- transition state for the gas-phase silylation reaction TiI4 + Si2H6 → Ti(SiH3)I3 + SiH3I, on the singlet potential energy surface: ωB97X-D3(BJ) Si-I distance (forming bond) 2.63 Å, Si-I Mayer bond order (forming bond) 0.69
- initial complex of MoI4 with SiH2Cl2 on the gas-phase ligand-exchange pathway to MoClI3 + SiH2ClI, spin multiplicity 3: ωB97X-D3(BJ) Si-I distance (bond that the reaction forms) 3.93 Å, Si-I Mayer bond order (bond that the reaction forms) 0.00
- gaseous SiI2: PBE0-D3(BJ) Si-I distance (centre to ligand) 2.475 Å, intrinsic atomic orbital charge on the central Si 0.24 e, Bader charge on the central Si 1.05 e
- pre-reactive complex in the gas-phase reaction of HfI4 with SiF(OSiH3)3 to give HfFI3 and SiI(OSiH3)3, singlet; second reactant: a molecular model of a fluoride; surface modeled: silica: ωB97X-D3(BJ) Si-I distance (bond that the reaction forms) 3.72 Å, Si-I Mayer bond order (bond that the reaction forms) 0.00
- the gas-phase protolysis SiCl4 + HI → SiCl3I + HCl: ωB97X-D3(BJ) Si-I distance (new bond in the first product) 2.39 Å, Si-I Mayer bond order (new bond in the first product) 1.24, Hirshfeld charge on the Si in the first product 0.29 e, H-Cl distance (new bond in the second product) 1.28 Å, H-Cl Mayer bond order (new bond in the second product) 0.99
- gas-phase ligand exchange between SiHCl3 and SiH2I2 to form SiHCl2I and SiH2ClI: ωB97X-D3(BJ) Si-I distance (new bond in the first product) 2.40 Å, Si-I Mayer bond order (new bond in the first product) 1.21, Hirshfeld charge on the Si in the first product 0.30 e, Si-Cl distance (new bond in the second product) 2.04 Å, Si-Cl Mayer bond order (new bond in the second product) 1.18, Hirshfeld charge on the Si in the second product 0.30 e